crystal & symmetry & method & hole eff. mass (ab plane) [m_e] & m*h,∥c [m_e] \\
\hline
K2PtCl6 & I4/m & r2SCAN+rVV10 & 2.2 & 3.9 \\